Sc4Pb2N (I4/mmm)
functional: r2SCAN
3d orbital population per Sc atom (occupied states): 1.7
occupied Sc 3d band center relative to the Fermi level: -2.41 eV
6s orbital population per Pb atom (occupied states): 1.5
occupied Pb 6s band center relative to the Fermi level: -9.28 eV
6p orbital population per Pb atom (occupied states): 3.4
occupied Pb 6p band center relative to the Fermi level: -2.39 eV

LaAmO4 (R-3m)
functional: r2SCAN
5f orbital population per Am atom (occupied states): 5.8
occupied Am 5f band center relative to the Fermi level: -1.74 eV
2p orbital population per O atom (occupied states): 4.6
occupied O 2p band center relative to the Fermi level: -2.72 eV

Sr2LaPaP4 (P2/m)
functional: r2SCAN+rVV10
3p orbital population per P atom (occupied states): 4.1
normalized first moment of the occupied P 3p projected density of states about the VBM: -1.55 eV

Y2Co2O7 (R-3)
functional: r2SCAN+U
4d orbital population per Y atom (occupied states): 1.1
normalized first moment of the occupied Y 4d projected density of states about the VBM: -3.01 eV
3d orbital population per Co atom (occupied states): 6.9
normalized first moment of the occupied Co 3d projected density of states about the VBM: -3.32 eV
2p orbital population per O atom (occupied states): 4.9
normalized first moment of the occupied O 2p projected density of states about the VBM: -2.49 eV

AcAuZn (P6_3/mmc)
functional: r2SCAN
3d orbital population per Zn atom (occupied states): 9.9
occupied Zn 3d band center relative to the Fermi level: -7.61 eV

PdSbTe4 (P2/m)
functional: r2SCAN+rVV10
4d orbital population per Pd atom (occupied states): 9.2
occupied Pd 4d band center relative to the Fermi level: -3.69 eV
5s orbital population per Sb atom (occupied states): 1.8
occupied Sb 5s band center relative to the Fermi level: -9.40 eV
5p orbital population per Sb atom (occupied states): 2.9
5s orbital population per Te atom (occupied states): 1.9

Er3ONS2 (C2/m)
functional: r2SCAN
5d orbital population per Er atom (occupied states): 1.6
normalized first moment of the occupied Er 5d projected density of states about the VBM: -2.78 eV
2p orbital population per O atom (occupied states): 4.9
normalized first moment of the occupied O 2p projected density of states about the VBM: -3.02 eV
2p orbital population per N atom (occupied states): 4.1
normalized first moment of the occupied N 2p projected density of states about the VBM: -1.01 eV

SrPdAgGa2 (I-4m2)
functional: r2SCAN
4d orbital population per Pd atom (occupied states): 9.4
occupied Pd 4d band center relative to the Fermi level: -3.08 eV
4d orbital population per Ag atom (occupied states): 9.7
occupied Ag 4d band center relative to the Fermi level: -5.37 eV
4s orbital population per Ga atom (occupied states): 1.4
occupied Ga 4s band center relative to the Fermi level: -6.47 eV

Ag3RuBr7 (Cm)
functional: r2SCAN+rVV10
4d orbital population per Ag atom (occupied states): 9.9
occupied Ag 4d band center relative to the Fermi level: -2.63 eV
4d orbital population per Ru atom (occupied states): 6.6
occupied Ru 4d band center relative to the Fermi level: -2.99 eV
4p orbital population per Br atom (occupied states): 5.3
occupied Br 4p band center relative to the Fermi level: -2.74 eV

Zr2Mo3Ge4 (P2_1/c)
functional: r2SCAN
4d orbital population per Zr atom (occupied states): 3.1
occupied Zr 4d band center relative to the Fermi level: -2.86 eV
4d orbital population per Mo atom (occupied states): 5.5
occupied Mo 4d band center relative to the Fermi level: -2.78 eV
4s orbital population per Ge atom (occupied states): 1.2
occupied Ge 4s band center relative to the Fermi level: -9.94 eV

Sc4BiSbTe2 (P2/m)
functional: r2SCAN+rVV10
5s orbital population per Sb atom (occupied states): 1.6
occupied Sb 5s band center relative to the Fermi level: -10.13 eV
5p orbital population per Sb atom (occupied states): 4.0
occupied Sb 5p band center relative to the Fermi level: -3.21 eV
5s orbital population per Te atom (occupied states): 1.7
occupied Te 5s band center relative to the Fermi level: -12.77 eV

Gd2PtAl6Si4 (R-3m)
functional: r2SCAN
3p orbital population per Al atom (occupied states): 2.0
occupied Al 3p band center relative to the Fermi level: -4.50 eV
3p orbital population per Si atom (occupied states): 3.2
occupied Si 3p band center relative to the Fermi level: -3.26 eV

YRuIrB2 (I-4m2)
functional: r2SCAN
4d orbital population per Y atom (occupied states): 1.8
occupied Y 4d band center relative to the Fermi level: -2.93 eV
4d orbital population per Ru atom (occupied states): 7.3
occupied Ru 4d band center relative to the Fermi level: -3.03 eV
5d orbital population per Ir atom (occupied states): 7.8
occupied Ir 5d band center relative to the Fermi level: -3.89 eV

Pt8Zn (I4/mmm)
functional: r2SCAN
5d orbital population per Pt atom (occupied states): 9.0
occupied Pt 5d band center relative to the Fermi level: -3.37 eV
3d orbital population per Zn atom (occupied states): 10
occupied Zn 3d band center relative to the Fermi level: -7.16 eV

Ca3Mg3Zn8 (Immm)
functional: r2SCAN
3d orbital population per Zn atom (occupied states): 10
occupied Zn 3d band center relative to the Fermi level: -7.43 eV

La8Ir3PtAu4 (R-3m)
functional: r2SCAN
5d orbital population per Pt atom (occupied states): 8.9
occupied Pt 5d band center relative to the Fermi level: -3.67 eV
5d orbital population per Au atom (occupied states): 9.6
occupied Au 5d band center relative to the Fermi level: -4.98 eV